Simulation summary

[HSE06 on r2SCAN+rVV10 geometries] freestanding (112)-oriented tetragonal HfO2 (P42/nmc) thin film with a thickness of 8 cation layers, 3 O replaced with 3 NH per face per 36 Å² surface unit cell, indices based on a 3.6 × 3.6 × 5.2 Å unit cell (remark: not checked against measurements; sensitive to the arrangement of H; the k-mesh can miss a band edge): IP (average of both sides) = 5.13 eV, electron affinity averaged over both surfaces = 0.92 eV, calculated band gap (counting any surface states) = 4.21 eV
[r2SCAN+rVV10] freestanding (101)-oriented tetragonal ZrO2 (P42/nmc) thin film with a thickness of 5 cation layers, indexed with a = 3.6 Å, b = 3.6 Å, c = 5.2 Å, coverage of 6 H2O per 45 Å² on each surface (remark: the same calculation in HSE06 missed its lab check; some molecules are loosely bound and turn easily; sensitive to the arrangement of H; the k-mesh can miss a band edge): ionization energy from the bulk VBM averaged over both surfaces = 5.79 eV
[r2SCAN+rVV10] freestanding (112)-oriented tetragonal Hf0.5Zr0.5O2 (P42/nmc) thin film with a thickness of 5 cation layers, hkl relative to a 3.6 Å × 3.6 Å × 5.2 Å cell, alternating Hf and Zr cation planes, unpassivated (remark: not checked against measurements; the film left that phase as it relaxed, and what it became depends on the search; the k-mesh can miss a band edge): IP (average of both sides) = 6.38 eV, electron affinity averaged over both surfaces = 2.66 eV, calculated band gap (counting any surface states) = 3.72 eV
[one-shot HSE06 on r2SCAN+rVV10 orbitals and geometries] free-standing fluorite (Fm-3m) CeO2(100) slab with 8 cation layers, pristine surface (remark: not checked against measurements; the k-mesh can miss a band edge): IP (average of both sides) = 7.79 eV